First-principles data

Formula & System & Method & Remark & Segregation-induced change in GB specific resistance [fΩ m²] & RA product [fΩ m²] & Electron reflection coefficient R (mean) [%] & G/A (Landauer) [×10¹⁵ S/m²] \\
\hline
Ta substituting for Sc at the Σ5 (310)[001] symmetric tilt grain boundary in L12 Al3Sc & 0.95 solute atoms per nm² & LAK + Landauer transport & the same calculation in r2SCAN missed its lab check on pure metals' clean boundaries; may not be converged & 0 & 1.81 & 51.1 & 0.2826 \\
H at the Σ = 9 (114)[1$\bar{1}$0] symmetric tilt grain boundary in fcc Ir & interstitial segregant, 3.19 atoms/nm² of boundary & PBEsol + Landauer transport & the same calculation in r2SCAN missed its lab check on pure metals' clean boundaries; a lower structure may exist; may not be converged & -0.041 & 0.503 & 50.9 & 1.013 \\
W substituted for Ti at the (131) twin boundary in TiSi$_2$ (C54 structure) & 1.37 solute atoms per nm², axes named a < b < c & LAK + Landauer transport & the same calculation in r2SCAN missed its lab check on pure metals' clean boundaries; the solute hardly binds there; the solute's site lies off the boundary plane; may not be converged & 0.26 & 2.17 & 57.7 & 0.2658 \\
P at the Σ3 (112)[1$\bar{1}$0] coherent twin boundary in bcc W & substituted for W, areal solute concentration 8.13 atoms/nm² & PBEsol with spin–orbit coupling + Landauer transport & the same calculation in r2SCAN missed its lab check on pure metals' clean boundaries; the solute changed the boundary's structure; may not be converged & 0.81 & 2.00 & 61.0 & 0.3048 \\
S-decorated (10$\bar{1}$3)[1$\bar{2}$10] symmetric tilt grain boundary in hcp Ru & substituted for Ru, areal solute concentration 1.5 atoms/nm² & r²SCAN + Landauer transport & this method missed its lab check on pure metals' clean boundaries; may not be converged & 0.079 & 0.398 & 41.3 & 1.037 \\
substitutional Zn on Al sites at the Σ3 (111)[1$\bar{1}$0] STGB in CsCl-structured RuAl & 6.49 solute atoms/nm² & PBEsol + Landauer transport & the same calculation in r2SCAN missed its lab check on pure metals' clean boundaries; may not be converged & -0.21 & 1.29 & 64.2 & 0.4969 \\
Mo at the Σ5 (210)[001] symmetric tilt grain boundary in fcc Cu & substituting for Cu, 3.5 solute atoms per nm² & PBEsol + Landauer transport & the same calculation in r2SCAN missed its lab check on pure metals' clean boundaries; what a magnetic solute adds depends strongly on the functional; the functionals differ on the solute's moment; may not be converged; its magnetic state is unsure & 0.631 & 0.771 & 47.2 & 0.6125 \\
Si substituting for Cu at the Σ5 (310)[001] symmetric tilt grain boundary in θ-CuAl2 & 1.1 solute atoms/nm² & PBEsol + Landauer transport & the same calculation in r2SCAN missed its lab check on pure metals' clean boundaries; may include another fault beside the boundary; the solute hardly binds there; the solute's site lies off the boundary plane; may not be converged & 0.070 & 0.517 & 33.1 & 0.6402 \\
Zn-for-Si substitution at the (011) twin boundary of MnP-structure NiSi & 3.01 solute atoms/nm² & PBEsol + Landauer transport & the same calculation in r2SCAN missed its lab check on pure metals' clean boundaries; the solute hardly binds there; the solute's site lies off the boundary plane; may not be converged & 0.92 & 2.70 & 60.6 & 0.2245 \\